Task: estimate the r²SCAN result for ruthenium interstitial in amorphous Sc2O3 (charge 0, mean over cells) (remark: a learned potential made the glass).
Answer: Bader charge of Ru (at the start of migration) 0.27 e, net spin moment (at the start of migration) 0.0 μB, distance from Ru to its nearest atom (at the start of migration) 2.08 Å and strain energy of the glass (at the start of migration) 1.32 eV

Task: estimate the r²SCAN result for Ru diffusing by the vacancy mechanism in TiSi (titanium silicide) in Pnma, orthorhombic (on Ti's site, paired with a vacancy of Ti, axes b < c < a).
Answer: Bader charge of Ru (in the lowest state) -0.58 e, magnetic moment of Ru (in the lowest state) 0 μB, relaxation volume (in the lowest state) -6.5 Å³ and shortest Ru-Si distance (in the lowest state) 2.47 Å